Computed values

- bare Mo(110), F atom (in F4W; bonded to W) of the adsorbed product of the step WF5* → WF4* + F* (earlier: WF6 dissociates at its bond to F), coverage 0.89 per nm²: PBEsol ΔSCF on r2SCAN+rVV10 geometries (remark: its lab check passed, but had no case like this; the product may have lower forms) core-level F 1s binding energy (from the Fermi level, calibrated to one measured line) 684.74 eV
- RuAl(110) (clean surface), F atom (in F5Mo; bonded to Mo, and to Ru of the surface) of reacted MoF6 (split into F5Mo (on Al and Ru) and F (on Al and Ru)), adsorbed at a surface density of 1.00 × 10¹⁴ per cm²: RPBE ΔSCF on r2SCAN+rVV10 geometries (remark: its lab check passed, but had no case like this; other products may be lower) core-level F 1s binding energy (from the Fermi level, calibrated to one measured line) 684.28 eV
- trimethylsilylated α-cristobalite SiO2(101) (2.4 OSiMe3/nm², 2.4 OH/nm²), F atom (bonded to Si of the surface; one of 2 alike) of reacted ClF3 (split into CH3Cl (with CH3 from the slab, with no bond to the surface), CH3F (with CH3 from the slab, with no bond to the surface) and 2 × F (on Si)), adsorbed at a surface density of 0.61 × 10¹⁴ per cm²: r2SCAN ΔSCF on r2SCAN+rVV10 geometries (remark: its lab check passed, but had no case like this; one of several forms of this termination; other products may be lower) core-level F 1s binding energy (from the vacuum level of the adsorbate-free surface, calibrated to one measured line) 690.99 eV
- amorphous Al2O3 bearing 7.2 fluorine atoms per square nanometer, surface F atom (bonded to 2 Al; 0.1 Å above the adsorbate-free surface's top heavy atom) beside intact adsorbed WF6, adsorbed at a surface density of 0.90 × 10¹⁴ per cm²: HSE06 ΔSCF on r2SCAN+rVV10 geometries (remark: its lab check passed, but had no case like this; one small patch, and a learned potential made the glass; the surface is metastable, as it has a lower form; a bond of the surface opens) core-level F 1s binding energy (from the vacuum level of the adsorbate-free surface, calibrated to one measured line) 693.00 eV